Computed values

Q: What does r²SCAN+rVV10 give for the band of the symmetric C-H stretch of CH2 bonded to two C (mixed with the C-H stretch of CH2 bonded to two C; the lower in wavenumber of 2 such; one mode per cell) at the reacting site after the step O-H* + Ir(EtCp)(cod) → O-Ir(cod)* + EtCpH (cod = 1,5-cyclooctadiene) on low-cristobalite SiO$_{2}$(101) (single-silanol coverage: 4.9 nm⁻²) (A$_{cell}$ = 1.6 nm²) (remark: the product may have lower forms)?
A: The mean bond length ⟨r⟩ of the stretching bonds is 1.099 Å, the axial component of the bond's Cartesian interatomic force constant is 28.2 eV/Å² and the portion of the band attributable to the stated motion is 71 %.